{"compound": "orthorhombic Mn2Fe3Ga3", "space_group": "No. 47", "method": "DFT (r2SCAN)", "bulk modulus B [GPa]": 121}
{"compound": "monoclinic Sr23PbNb4O32", "space_group": "No. 8", "method": "DFT (r2SCAN)", "bulk modulus B [GPa]": 90}